DFT results

RPBE//r2SCAN+rVV10 gives the reaction CdCl* + F* + HCl(g) → CdCl2* + HF(g) at a top Cd atom (originally bonded to 7 F) on CdF2(111) (1.50 nm² cell) (remark: not checked against measurements) a reaction energy of the ligand's uptake of -0.48 eV. ωB97M-V//r2SCAN+rVV10 predicts that the reaction Mg* + F* + CF3COOH(g) → Mg(CF3COO)* + HF(g) at a top Mg atom (originally bonded to 5 F) on MgF2 (110) (1.58 nm² cell) (remark: not checked against measurements) has a reaction energy of the ligand's uptake of -0.50 eV. HSE06-D3(BJ)//r2SCAN+rVV10 gives the reaction Pd* + Cl* + Hhfac(g) → Pd(hfac)* + HCl(g) at a top Pd atom (originally bonded to 4 Cl) on α-PdCl2(110) surface (1.55 nm² cell) (remark: not checked against measurements) a reaction energy of the ligand's uptake of 1.48 eV. rev-vdW-DF2//r2SCAN+rVV10 gives the reaction Ca(OCH3)* + CH3OH(g) → Ca(OCH3)2* + H* (on O) at a top Ca atom (originally bonded to 5 O) on bare CaO(100) surface (1.37 nm² cell) (remark: not checked against measurements) a reaction energy of the ligand's uptake of -1.04 eV. rev-vdW-DF2//r2SCAN+rVV10 predicts that the reaction Co* + F* + Al(CH3)3(g) → Co(CH3)* + AlF(CH3)2(g) at a top Co atom (originally bonded to 5 F) on CoF2 (110) (1.25 nm² cell) (remark: not checked against measurements; its electronic state is in doubt) has a reaction energy of the ligand's uptake of -0.15 eV. RPBE//r2SCAN+rVV10 predicts that the reaction Co(CH3COO)* + CH3COOH(g) → Co(CH3COO)2* + H* (on O) at a top Co atom (originally bonded to 5 O) on bare CoO(100) surface (1.42 nm² cell) (remark: not checked against measurements) has a reaction energy of the ligand's uptake of -0.62 eV. HSE06-D3(BJ)//r2SCAN+rVV10 gives the reaction AlCl3* + CO(g) → AlCl3(CO)* at a top Al atom (originally bonded to 3 O) on clean surface of amorphous Al2O3 (1.11 nm² cell) (remark: not checked against measurements; a state may be metastable; one patch of a glass that a learned potential made) a reaction energy of the ligand's uptake of -0.15 eV. rev-vdW-DF2//r2SCAN+rVV10 predicts that the reaction Sn(N2H4)* + N2H4(g) → Sn(N2H4)2* at a top Sn atom (originally bonded to 5 O and 1 F) on fluorinated rutile SnO2(110) (9.3 F/nm²) (1.29 nm² cell) (remark: not checked against measurements; a state may be metastable; sensitive to the slab's thickness) has a reaction energy of the ligand's uptake of -0.10 eV. RPBE//r2SCAN+rVV10 predicts that the reaction Al* + THF(g) → Al(THF)* at a top Al atom (originally bonded to 6 F) on six-coordinate site of α-AlF3(01-12) (1.92 nm² cell) (remark: not checked against measurements; a state may be metastable) has a reaction energy of the ligand's uptake of -0.58 eV. RPBE//r2SCAN+rVV10 gives the reaction Fe* + F* + Al(CH3)3(g) → Fe(CH3)* + AlF(CH3)2(g) at a top Fe atom (originally bonded to 5 F) on FeF3(01-12) at its fivefold site (1.33 nm² cell) (remark: not checked against measurements; its electronic state is in doubt) a reaction energy of the ligand's uptake of -0.68 eV. RPBE//r2SCAN+rVV10 gives the reaction HfI* + F* + HI(g) → HfI2* + HF(g) at a top Hf atom (originally bonded to 6 F) on amorphous HfOF2 (1.39 nm² cell) (remark: not checked against measurements; a state may be metastable; one site of one small amorphous model) a reaction energy of the ligand's uptake of 1.08 eV. RPBE//r2SCAN+rVV10 predicts that the reaction Sr* + F* + CH3COOH(g) → Sr(CH3COO)* + HF(g) at a top Sr atom (originally bonded to 7 F) on SrF2 (111) (1.29 nm² cell) (remark: not checked against measurements) has a reaction energy of the ligand's uptake of 0.50 eV. HSE06-D3(BJ)//r2SCAN+rVV10 predicts that the reaction Ga(dmae)2* + F* + Hdmae(g) → Ga(dmae)3* + HF(g) (dmae = 2-dimethylaminoethoxide) at a top Ga atom (originally bonded to 5 F) on GaF3(01-12) at its fivefold site (2.01 nm² cell) (remark: not checked against measurements; a state may be metastable) has a reaction energy of the ligand's uptake of 0.07 eV. RPBE//r2SCAN+rVV10 gives the reaction Hf(NMe2)2* + F* + Ga(NMe2)3(g) → Hf(NMe2)3* + GaF(NMe2)2(g) at a top Hf atom (originally bonded to 6 F) on HfF4(-111) (1.78 nm² cell) (remark: not checked against measurements; a state may be metastable) a reaction energy of the ligand's uptake of 1.17 eV. ωB97M-V//r2SCAN+rVV10 predicts that the reaction Sn(OCH3)3* + F* + CH3OH(g) → Sn(OCH3)4* + HF(g) at a top Sn atom (originally bonded to 6 F) on SnF4 (001) (1.65 nm² cell) (remark: not checked against measurements; a state may be metastable) has a reaction energy of the ligand's uptake of 0.57 eV. RPBE//r2SCAN+rVV10 gives the reaction Sc(tfac)* + F* + Htfac(g) → Sc(tfac)2* + HF(g) (tfac = trifluoroacetylacetonate) at a top Sc atom (originally bonded to 5 F) on ScF3(100) at its fivefold site (1.62 nm² cell) (remark: not checked against measurements; a state may be metastable; includes a rearrangement of the surface) a reaction energy of the ligand's uptake of 1.84 eV.